First-principles data

[DFT-LDA] stannite-type Cu₂HgGeS₄, substitutional tellurium on the sulfur site, 1 in 16 (remark: doubtful: it includes the strain energy of another functional's geometry): substitution energy = 1.37 eV
[HSE06 hybrid DFT] CaSn₂O₄ (Imma, no. 74), substitutional antimony on the tin site (6-fold site), 1 in 8: substitution energy = 2.16 eV
[WC] Al₄PAs₃ (P3m1, no. 156), substitutional silicon on the arsenic site (site 2 of 3), 1 in 12 (remark: doubtful: it includes the strain energy of another functional's geometry): substitution energy = 1.97 eV
[r2SCAN meta-GGA] NiZnAs (F-43m), Ag substituting for Ni, 1 in 8: substitution energy = 1.16 eV
[r2SCAN+rVV10] CsNaCuP (P2₁/m, no. 11), substitutional tin on the phosphorus site, 1 in 8: substitution energy = 1.87 eV
[MACE-MPA-0+D3(BJ) (machine-learned potential)] stannite copper cadmium germanium selenide (I4̄2m, no. 121), substitutional rhodium on the cadmium site, 1 in 5: substitution energy = 1.36 eV
[PET-OMat-S (machine-learned potential)] C15 NbCr₂ (Fd3̄m, no. 227), substitutional lead on the chromium site, 1 in 16: substitution energy = 2.00 eV
[DFT (PBEsol)] KNaNb2O6 (Pm), Sr substituting for K, 1 in 4 (remark: doubtful): substitution energy = -2.47 eV
[WC] 4H-silicon carbide, substitutional zinc on the silicon site (site 2 of 2), 1 in 16 (remark: doubtful: it includes the strain energy of another functional's geometry): substitution energy = 4.17 eV
[r2SCAN meta-GGA] ε-tantalum nitride (P6̄2m, no. 189), substitutional calcium on the tantalum site (3-fold site), 1 in 18: substitution energy = 2.07 eV
[PET-MAD-S 1.6 (machine-learned potential)] BaGaP2O8 (C2/m), S substituting for P, 1 in 8: substitution energy = 1.20 eV
[r2SCAN meta-GGA] zinc diarsenide (P2₁/c, no. 14), substitutional lead on the zinc site (site 2 of 2), 1 in 8: substitution energy = 1.59 eV
[LAK] Pt3Al (P4/mbm), Bi substituting for Pt (site 3 of 3), 1 in 24 (remark: doubtful: it includes the strain energy of another functional's geometry): substitution energy = 1.89 eV
[HSE06 hybrid DFT] W₂MoVSe₈ (Pmm2, no. 25), substitutional niobium on the tungsten site (site 2 of 2), 1 in 4 (remark: doubtful: it includes the strain energy of another functional's geometry): substitution energy = -0.95 eV
[mBEEF] VMoPtNi (Pmmm, no. 47), substitutional niobium on the vanadium site, 1 in 8 (remark: doubtful: it includes the strain energy of another functional's geometry): substitution energy = 0.13 eV
[r2SCAN+SOC] Sc₆SiS₅ (C2/m, no. 12), substitutional indium on the silicon site, 1 in 4 (remark: doubtful: it includes the strain energy of another functional's geometry): substitution energy = 1.86 eV
[r2SCAN meta-GGA] BeHg₆Te₇ (R3, no. 146), substitutional zinc on the mercury site (site 1 of 2), 1 in 12: substitution energy = -0.69 eV
[HSE06 hybrid DFT] rock-salt thorium monocarbide (Fm3̄m, no. 225), substitutional phosphorus on the carbon site, 1 in 16: substitution energy = -2.34 eV
[DFT (PBEsol)] Mn₂AuS₄ (Fd3̄m, no. 227), substitutional copper on the gold site, 1 in 4: substitution energy = -0.84 eV
[r2SCAN meta-GGA] A15 Cr₃Ir, substitutional titanium on the iridium site, 1 in 8: substitution energy = 0.40 eV
[TM] Ba3Mg2Al7 (R-3m), Si substituting for Al (6-fold site), 1 in 28 (remark: doubtful): substitution energy = -0.20 eV
[PET-OMAD-S (machine-learned potential)] Hf₄SbAs₂P (P6̄m2, no. 187), substitutional gallium on the antimony site, 1 in 4: substitution energy = 0.64 eV
[DFT (PBEsol)] PbO2 (Pnma), Na substituting for Pb, 1 in 8: substitution energy = 4.10 eV
[PET-MAD-S 1.6+D3(BJ) (machine-learned potential)] hafnium germanate (P4̄2₁m, no. 113), substitutional antimony on the germanium site, 1 in 4: substitution energy = 1.44 eV